r²SCAN gives monoclinic Cu2I3 in Cc an a of 7.251 Å, a cell length b of 12.60 Å and a c-axis lattice parameter of 7.189 Å.

r²SCAN predicts that substitutional cadmium on the gold site in hexagonal BaAuCu in P-6m2 (1/8 substitution) has an a of 4.546 Å, a c-axis lattice parameter of 4.506 Å, an average distance from the impurity site to the 3 nearest atoms of 2.659 Å and a change in cell volume per atom of 1.329 %.

r²SCAN gives substitutional manganese on the rhodium site in rhombohedral KRhTe2 in R3m (1/7 substitution) an a of 4.106 Å, a c-axis lattice parameter of 23.53 Å, an average distance from the impurity site to the 6 nearest atoms of 2.826 Å and a change in cell volume per atom of 1.229 %.

r²SCAN gives trigonal KNaPH in P3m1 an a of 4.966 Å and a c-axis lattice parameter of 4.319 Å.

r²SCAN predicts that substitutional silicon on the indium site in hexagonal Mg4In3 in P6_3/m (Si doping level: 8.33%) has an a of 8.347 Å, a c-axis lattice parameter of 5.312 Å, an average distance from the impurity site to the 12 nearest atoms of 3.138 Å and a change in cell volume per atom of -0.124 %.

r²SCAN predicts that rhombohedral ordered Hf0.5Ti0.5NiSi in R3m has an a of 3.991 Å and a c-axis lattice parameter of 19.63 Å.

r²SCAN predicts that Te substituting for Se (site 3 of 3) in Mg3Zn5S5Se3 in P3m1 (1 in 12) has an a of 3.969 Å, a c-axis lattice parameter of 25.90 Å, an average distance from the impurity site to the 4 nearest atoms of 2.567 Å and a change in cell volume per atom of 0.804 %.

r²SCAN gives tetragonal Ca2ZnNAs in P4/mmm an a of 4.868 Å and a c-axis lattice parameter of 3.901 Å.

r²SCAN gives hexagonal Mg6ZnIn2 in P-62m an a of 8.099 Å, a c-axis lattice parameter of 3.397 Å, a mass per unit volume of 3.794 g/cm^3, an average nearest-neighbor distance of 2.881 Å and an average distance between In and its 11 nearest neighbours of 3.118 Å.

r²SCAN predicts that orthorhombic Nb3N in Pnma has an a of 5.518 Å, a cell length b of 8.016 Å, a c-axis lattice parameter of 5.470 Å, a mass per unit volume of 8.036 g/cm^3, an average nearest-neighbor distance of 2.138 Å and a min. internuclear distance of 2.128 Å.

GGA-PBEsol predicts that monoclinic NbRh in P2/m has an a of 4.832 Å, a cell length b of 2.821 Å, a c-axis lattice parameter of 6.971 Å, a mass per unit volume of 10.58 g/cm^3, an average nearest-neighbor distance of 2.726 Å and a conventional unit-cell parameter β of 104.0 deg.

r²SCAN gives Ti3Te5 in P-1 an a of 6.739 Å, a cell length b of 7.543 Å and a c-axis lattice parameter of 9.316 Å.